Computed values

EAM (force field) predicts that Fe₂Co (P3̄m1, #164) has a volume of 11.5 Å³/atom.